First-principles data

DFT-HSE06 predicts that substitutional nitrogen on the oxygen site adjacent to substitutional lithium on the magnesium site in rock-salt MgO (charge +1, spin 1/2, about C1 symmetry, nucleus: Mg with 5 O at 2.04 to 2.12 Å and 1 N at 2.32 Å, 2.32 Å from the atom with the most spin, mean of 2 alike) (remark: this charge is never the stable one) has an e²qQ/h for ²⁵Mg of 6.40 MHz, a nuclear quadrupole coupling asymmetry η of 0.40, an atomic spin population (Voronoi partitioning) of 0.025 electrons, an atomic s spin population ρs (PAW sphere) of 0.001 electrons, a Np↑ − Np↓ in the atom's PAW sphere of 0.004 electrons and a d-projected spin magnetization within the atom's PAW sphere of 0.003 electrons.
rev-vdW-DF2 gives Mo(C6H6)2 adsorbed on Si-terminated tetragonal MoSi2(112) precovered with 1.2 C6H6 per nm² (in-plane cell area 1.65 nm²) (remark: this method missed its lab check on clean surfaces; an adsorbed state may be short-lived) a binding energy to the surface (negative if bound) of -1.02 eV and a change in E_ads with respect to the pristine surface (positive = less strongly bound) of 0.03 eV.
transition-state theory on rev-vdW-DF2 with r²SCAN+rVV10's prefactor gives an isolated As adatom on the bare GaAs(110) surface (remark: the same calculation in r2SCAN+rVV10 missed its lab check on barriers; a lower route may have been missed) a site-to-site jump frequency per path along the second-easiest direction at 25 °C of 1.4e-06 s⁻¹, a site-to-site jump frequency per path along the second-easiest direction at 100 °C of 0.0074 s⁻¹, a site-to-site jump frequency per path along the second-easiest direction at 250 °C of 130 s⁻¹ and a site-to-site jump frequency per path along the second-easiest direction at 400 °C of 29000 s⁻¹.
HSE06 on r²SCAN geometries gives an O atom (bonded to 3 Ga at 1.84 to 1.99 Å) (the higher in coupling of 2 such) in Ga2O3 in the amorphous state (melt-quench model no. 8, without defects) (remark: such values missed their lab check; a learned potential made the glass) a C_Q(¹⁷O) of 6.05 MHz.
DD-RSH-CAM predicts that substitutional platinum on the zinc site in cubic Zn4SeS3 in No. 215 (atomically ordered alloy) has a nearest-neighbor Pt-S distance (charge state -1) of 2.28 Å, a displacement of Pt from the lattice site in charge state -1 of 0.73 Å, a nearest-neighbor Pt-S distance (charge state -2) of 2.34 Å and a displacement of Pt from the lattice site in charge state -2 of 0.83 Å.
optB88-vdW on rev-vdW-DF2 geometries predicts that an ordered monolayer of the carboxylic acid C19H38O2 (R-COOH → RCOO* + ½ H2, R = octadecyl) on bare Pd(111) (remark: this kind of calculation missed its lab check; r2SCAN+rVV10's magnetism here may be an artefact) has a most stable coverage by energy per molecule (among 3.81, 4.36 and 5.09) of 4.36 molecules/nm².
HSE06 ΔSCF gives an In atom (bonded to 3 O at 2.04 to 2.13 Å and 1 N at 2.31 Å; bonded to the added N; 5.9 Å into the amorphous InGa3Zn2O8 from the other interface) at an O vacancy with added N (charge +1; 6.7 Å into the amorphous InGa3Zn2O8 from the interface) in a stack of amorphous InGa3Zn2O8 capped with amorphous HfO2 (remark: atoms' shifts narrowly missed their lab check; one small model of the interface; includes a wider rearrangement of the stack) an In 3d core-level shift with respect to the mean binding energy in the interior of a-InGa3Zn2O8 without the defect of 0.31 eV.
rev-vdW-DF2 on r²SCAN+rVV10 geometries predicts that the reaction Si-O + H2S → Si-SH + H-O of one molecule with one Si-O bond in porous organosilicate glass (SiCOH) with two methyl groups to three Si (modelled as Si27C18O45H54) (at the bond with the lowest transition state found) (remark: barely checked against measurements; the glass is a bond-switching model; probably about 0.2 eV too low, to judge by coupled cluster on molecules) has an energy barrier relative to the most stable pre-reaction complex at the bond of 1.71 eV.
CCSD(T)//ωB97X-D3(BJ) gives the gas-phase EI fragmentation As(CF3)2 + e⁻ → [As(CF3)]⁺ (rearrangement ion) + CF3 + 2e⁻ (remark: not checked against measurements) a reaction threshold energy from thermochemistry at 0 K of 11.14 eV.
RPBE//rev-vdW-DF2 gives an overlayer of CO on Al-terminated NiAl(100) (in-plane cell area 1.0 nm²) (remark: not checked against measurements; lies above a mixture of thinner and denser layers in rev-vdW-DF2) an average adsorption energy per adsorbate at a coverage of 6.0 nm⁻² (negative if bound) of -0.55 eV and an average adsorption energy per adsorbate at a coverage of 8.0 nm⁻² (negative if bound) of -0.36 eV.
HSE06 ΔSCF on r²SCAN geometries predicts that the metal atom (of those within 4 Å) whose 1s level changes most at an O vacancy (charge +2) in amorphous InGaZnO4 generated with a cooling rate of 270 K/ps (remark: not checked against measurements; a learned potential made the glass; without the cell's charged background, about 0.2 eV higher per unit of positive charge; some sites include a lasting rearrangement of the glass) has a ΔEB(Zn 2p) relative to the Zn average in the defect-free film (mean of 12 sites where the atom is Zn) of 0.55 eV, a minimum Zn 2p core-level binding-energy shift over 12 Zn sites (relative to the Zn mean in the defect-free film) of -0.33 eV, a Zn 2p BE shift vs. the defect-free film's Zn mean (highest of 12 sites occupied by Zn) of 1.01 eV and a Zn 2p ⟨ΔEb⟩ over the 7 sites with bonds to 4 O (zero at the mean Zn binding energy of the film without defects) of 0.52 eV.
DFT-r2SCAN gives an O atom (bonded to 2 Ga and 1 Zn at 1.79 to 2.01 Å) in amorphous Ga-Zn oxide (Ga:Zn = 1:1) (defect-free, quenched sample 5) (remark: such values missed their lab check; a learned potential made the glass) a C_Q(¹⁷O) of 4.59 MHz and an asymmetry parameter of the nuclear quadrupole interaction of 0.61.